Simulation summary

Crystal	Symmetry	System	Functional	Remark	Result	experiment
GaAlO$_{3}$	#155	R32 order with 12% unlike pairs	SevenNet-l3i5 (machine-learned potential)	-	formation energy -2.41 eV per atom	-
Pt$_{2}$In$_{3}$	#164	-	DFT-PBE	-	density of states within about 0.2 eV of the Fermi level 0.249 states/eV per atom; Drude plasma energy (mean over directions) 5.103 eV; Drude plasma energy (in the basal plane) 5.551 eV; Drude plasma energy (along c) 4.061 eV; resistivity times mean free path, ρλ (mean over directions) 18.52 10⁻¹⁶ Ω m²; resistivity times mean free path, ρλ (in the basal plane) 15.96 10⁻¹⁶ Ω m²	-
Y$_{2}$AlGaO$_{6}$	#146	-	MACE-MPA-0 (machine-learned potential)	-	bulk modulus 164 GPa	-
Ni2Ag3Sn2	Pnma	-	DFT-PBE	-	formation energy -0.02 eV per atom	-
NbWMo$_{2}$Se$_{8}$	#25	+1.6% biaxial strain in the (010) plane, other dimensions held	PBE+D3(BJ)	-	mean distance to the nearest neighbour 2.549 Å; shortest distance from Mo to its first shell of neighbours 2.547 Å; longest distance from Mo to its first shell of neighbours 2.547 Å	-
ζ-Fe2N-type ditungsten carbide	-	-	PW91	doubtful: it includes the strain energy of another functional's geometry	formation energy -0.07 eV per atom	W2C (hexagonal): formation enthalpy -26.4 kJ/mol (298 K)
IrMoO$_{5}$	#38	-	DFT-PBEsol	-	volume 12.9 Å³ per atom	-
silicon-III	-	-	PET-OMAD-S (machine-learned potential)	-	bulk modulus 85 GPa	bulk modulus 117 GPa (Si-III (bc8), pressure derivative fixed at 5, compression)
Ga$_{2}$PAs	#115	-	DFT-PBE	doubtful	static dielectric constant 15.1	-
Zn$_{2}$Cd$_{3}$S$_{4}$Te	#119	-	DFT-PBEsol	-	lowest optical phonon at the zone centre (negative if imaginary) 25.10 cm⁻¹	-
Zr3WGe3Si5	P2	-	revTPSS	-	density of states within about 0.4 eV of the Fermi level 0.283 states/eV per atom	-
cubic lanthanum aluminate	-	-4.5% uniaxial strain along [111]	SevenNet-l3i5 (machine-learned potential)	-	energy relative to the unstrained cell 25.53 meV/atom; uniaxial stress, positive in tension -16.63 GPa	-